Calculated properties

Ir3Ru3V2 (P-6m2, No. 187), neutral Ir_{V} defect (site 2 of 2), 24-atom cell by mBEEF => density of states within about 0.4 eV of the Fermi energy 0.764 states/eV per atom
SSe3Zn4 (P-43m, No. 215), neutral Zn_{i} defect, 32-atom cell, from the pure elements by MACE-MPA-0+D3(BJ) (machine-learned potential) => defect formation energy 1.9 eV
cadmium telluride (CdTe) (P4_2/mnm, No. 136), (110) facet, 8.4 Å film by r²SCAN => WF 4.8 eV; vs observed: CdTe (F-43m): work function = 5.7 eV
Pb3SeSn2Te4(110) surface (I4/mmm, No. 139), 12.6 Å film by HISS => EA 3.5 eV
Pd5Pt(010) surface (C2/m, No. 12), 4.1 Å film by GGA-PBEsol => WF 4.8 eV
Mn3Sn2S2 (R-3m), neutral S vacancy, 28-atom cell by PBEsol+DMFT => largest local d moment surviving at long times in the paramagnet 2.306 μ_B, maximum instantaneous local moment of a d shell 2.818 μ_B
Cd5SSeTe3 (Cm, No. 8) by Stillinger-Weber (force field) => shear modulus (VRH average) 24.59 GPa, modulus of elasticity (Hill average) 62.96 GPa, Poisson's ratio (Hill) 0.280, polycrystalline P-wave velocity 3.754 km/s, transverse sound velocity v_t of the polycrystalline aggregate 2.075 km/s, Θ_D (elastic) 219.8 K
AgPt7 (Fm-3m, No. 225), neutral Pt_{Ag} defect, 32-atom cell by TM => density of states within about 0.4 eV of the Fermi energy 1.314 states/eV per atom
InSSbSe2 (P3m1, No. 156), freestanding sheet, 3 layers by r2SCAN+D3(BJ) (remark: doubtful) => WF 4.3 eV
ZrNbAlC (P-3m1), Sn substituting for Al, 1 in 8 by GGA-PBEsol => ΔE_sub -0.6 eV
AuIn2SnBi (P3m1), (11-20) surface, 9.0 Å film by TM => WF 4.1 eV
Pb4Se2SnTe3(010) surface (Imm2, No. 44), 9.5 Å film by GGA-PBEsol => IP 4.4 eV
As2Nb5P4Ta (P1, No. 1), neutral As_{Nb} defect (site 3 of 5), 48-atom cell, from the pure elements by r²SCAN => defect formation energy 4.3 eV
HfIr3Sc2(110) surface (P4/mmm, No. 123), 4.4 Å film by vdW-DF3-opt2 (remark: doubtful: it includes the strain energy of another functional's geometry) => surface energy σ 1.9 J m⁻²
AuPdYZn5 (C2/m, No. 12) by GGA-PBEsol => mean separation ⟨d⟩ between gold and its 7 closest neighbors 2.633 angstrom, mean separation ⟨d⟩ between palladium and its 7 closest neighbors 2.580 angstrom
Na2S3SeTa2(11-20) surface (P3m1, No. 156), 8.5 Å film by GGA-PBEsol => ⟨d_NN⟩ 2.529 angstrom, film thickness t from the outermost nuclear positions 10.10 angstrom, shortest interatomic distance 2.294 angstrom
LaSc2Y2 (P4/mbm, No. 127) by PET-OMat-S (machine-learned potential) => lowest zone-center optical phonon frequency (negative if imaginary) 37.84 cm⁻¹
FeIr3 (Pm-3m, No. 221), Au_{Fe} defect, 1 in 8 by GGA-PBEsol (remark: doubtful) => density of states within about 0.4 eV of the Fermi energy 1.121 states/eV per atom, DOS spin polarization near E_F 7.94 %, net μ_spin per cell 6.615 μ_B, largest single-site spin moment (m_max) 2.475 μ_B
Cd4MgSeTe4 (Cm, No. 8), neutral v_{Cd} defect (site 2 of 4), 30-atom cell by r²SCAN => mean radial displacement of the defect's first coordination shell (positive outward) -0.156 angstrom, largest displacement magnitude among host-lattice atoms 0.284 angstrom
BiO6ScSr2 (R-3, No. 148) by r²SCAN => ΔE_f -2.7 eV per atom
BaCa4P4Sr (C2/m, No. 12) by HSE (remark: doubtful: it includes the strain energy of another functional's geometry) => mixing energy relative to BaCa2P2 and SrCa2P2 in the P-3m1 structure 5.595 meV/atom
GeSn (R3m, No. 160), neutral v_{Ge} defect (site 3 of 7), 42-atom cell by HSE => density of states within about 0.4 eV of the Fermi energy 0.161 states/eV per atom
As2F2OSr2Ti2(100) surface (I4/mmm, No. 139), 8.0 Å film by r2SCAN+SOC => EA 2.5 eV
mercury sulfide (HgS) (Pmmn, No. 59), (100) facet, 4.2 Å film by SCAN+rVV10 (remark: doubtful: it includes the strain energy of another functional's geometry) => surface energy σ 0.2 J m⁻²